Computed values

Within r2SCAN+rVV10, ordered Ba$_2$As$_{0.5}$P$_{0.5}$ (P4/mmm) (remark: metallic, and in good metals electrons carry most of the heat) is found to have a κ$_e$ at 300 K (Wiedemann–Franz, r2SCAN) of 12 W/m·K, a B/G of 2.58, a longitudinal wave speed c$_L$ of 3.13 km/s, a shear wave velocity of 1.58 km/s, a Debye sound velocity v$_D$ of 1.77 km/s, a Debye temperature of 157 K and a lower limit of lattice thermal conductivity of 0.31 W/m·K.
Within r²SCAN, Ti$_2$IrPtCu$_2$Al$_2$ (P-4m2) (remark: metallic, and in good metals electrons carry most of the heat) is found to have a κ$_{el}$ at 300 K from the Wiedemann–Franz relation of 9.7 W/m·K, a B/G of 3.68, a longitudinal wave speed c$_L$ of 5.11 km/s, a shear wave velocity of 2.28 km/s, a Debye sound velocity v$_D$ of 2.58 km/s, a Debye temperature of 317 K and a lower limit of lattice thermal conductivity of 0.92 W/m·K.
Within r²SCAN, ordered Ta$_{0.5}$Nb$_{0.5}$Mo (P4/mmm) (remark: metallic, and in good metals electrons carry most of the heat) is found to have a κ$_{el}$ at 300 K from the Wiedemann–Franz relation of 150 W/m·K, a B/G of 2.98, a longitudinal wave speed c$_L$ of 5.40 km/s, a shear wave velocity of 2.60 km/s, a Debye sound velocity v$_D$ of 2.93 km/s, a Debye temperature of 341 K and a lower limit of lattice thermal conductivity of 0.91 W/m·K.
Within r²SCAN, Zr$_6$PtSb$_2$ (P-62m) (remark: metallic, and in good metals electrons carry most of the heat) is found to have a κ$_{el}$ at 300 K from the Wiedemann–Franz relation of 15 W/m·K, a B/G of 1.95, a longitudinal wave speed c$_L$ of 5.05 km/s, a shear wave velocity of 2.79 km/s, a Debye sound velocity v$_D$ of 3.11 km/s, a Debye temperature of 330 K and a lower limit of lattice thermal conductivity of 0.75 W/m·K.
Y2RhAgAl4 (Amm2, #38) was studied in r²SCAN (remark: metallic, and in good metals electrons carry most of the heat), where its κ$_{el}$ at 300 K from the Wiedemann–Franz relation equals 21 W/m·K, its B/G equals 1.76, its longitudinal wave speed c$_L$ equals 5.50 km/s, its shear wave velocity equals 3.13 km/s, its Debye sound velocity v$_D$ equals 3.47 km/s, its Debye temperature equals 386 K and its lower limit of lattice thermal conductivity equals 0.91 W/m·K.
SrMg$_{12}$ (I4/mmm) was studied in r²SCAN (remark: metallic, and in good metals electrons carry most of the heat), where its κ$_{el}$ at 300 K from the Wiedemann–Franz relation equals 57 W/m·K, its B/G equals 1.43, its longitudinal wave speed c$_L$ equals 5.94 km/s, its shear wave velocity equals 3.57 km/s, its Debye sound velocity v$_D$ equals 3.95 km/s, its Debye temperature equals 403 K and its lower limit of lattice thermal conductivity equals 0.85 W/m·K.
Within r²SCAN, IrAuSn$_2$ (P-3m1) (remark: metallic, and in good metals electrons carry most of the heat) is found to have a κ$_{el}$ at 300 K from the Wiedemann–Franz relation of 56 W/m·K, a B/G of 3.03, a longitudinal wave speed c$_L$ of 3.78 km/s, a shear wave velocity of 1.81 km/s, a Debye sound velocity v$_D$ of 2.03 km/s, a Debye temperature of 219 K and a lower limit of lattice thermal conductivity of 0.54 W/m·K.
W$_2$CoB$_2$ (Immm) was studied in r²SCAN (remark: metallic, and in good metals electrons carry most of the heat), where its κ$_{el}$ at 300 K from the Wiedemann–Franz relation equals 41 W/m·K, its B/G equals 1.57, its longitudinal wave speed c$_L$ equals 6.72 km/s, its shear wave velocity equals 3.94 km/s, its Debye sound velocity v$_D$ equals 4.37 km/s, its Debye temperature equals 601 K and its lower limit of lattice thermal conductivity equals 1.7 W/m·K.
Within r²SCAN, ScTaB$_4$ (Immm) (remark: metallic, and in good metals electrons carry most of the heat) is found to have a κ$_{el}$ at 300 K from the Wiedemann–Franz relation of 100 W/m·K, a B/G of 1.01, a longitudinal wave speed c$_L$ of 8.70 km/s, a shear wave velocity of 5.69 km/s, a Debye sound velocity v$_D$ of 6.23 km/s, a Debye temperature of 880 K and a lower limit of lattice thermal conductivity of 2.5 W/m·K.
Within r²SCAN, TbMn$_6$Ge$_6$ (P6/mmm) (remark: metallic, and in good metals electrons carry most of the heat) is found to have an electronic thermal conductivity at 300 K from the Wiedemann–Franz law (PBEsol) of 10 W/m·K, a B/G of 1.38, a longitudinal wave speed c$_L$ of 5.68 km/s, a shear wave velocity of 3.45 km/s, a Debye sound velocity v$_D$ of 3.81 km/s, a Debye temperature of 465 K and a lower limit of lattice thermal conductivity of 1.2 W/m·K.
Mn$_3$Ir$_5$ (Cmmm) was studied in r²SCAN (remark: metallic, and in good metals electrons carry most of the heat), where its electronic thermal conductivity at 300 K from the Wiedemann–Franz law (PBEsol) equals 46 W/m·K, its B/G equals 1.59, its longitudinal wave speed c$_L$ equals 5.19 km/s, its shear wave velocity equals 3.04 km/s, its Debye sound velocity v$_D$ equals 3.37 km/s, its Debye temperature equals 418 K and its lower limit of lattice thermal conductivity equals 1.1 W/m·K.
CaY$_2$Te$_3$ (P-3m1) was studied in r2SCAN+rVV10 (remark: metallic, and in good metals electrons carry most of the heat), where its electronic thermal conductivity at 300 K from the Wiedemann–Franz law (PBEsol) equals 13 W/m·K, its B/G equals 2.29, its longitudinal wave speed c$_L$ equals 4.02 km/s, its shear wave velocity equals 2.11 km/s, its Debye sound velocity v$_D$ equals 2.36 km/s, its Debye temperature equals 227 K and its lower limit of lattice thermal conductivity equals 0.48 W/m·K.